| Crystal | System | Theory | Remark | Adsorption energy before reaction (negative if bound) [eV] | Reaction energy (from the separated reactants to the separated products) [eV] | Reaction energy (from the separated reactants to the adsorbed products, before desorption) [eV] | Desorption energy of the gaseous product [eV] |
|---|---|---|---|---|---|---|---|
| H-terminated Si(111) with one H per top-layer Si atom | etch step (*Si)SiCl3 + Cl2(g) → *SiCl + SiCl4(g) (Cl2 breaking the last Si-Si back bond), 1.15 nm² slab cell | rev-vdW-DF2//r2SCAN+rVV10 | not checked against measurements | -0.28 | -2.99 | -3.17 | 0.17 |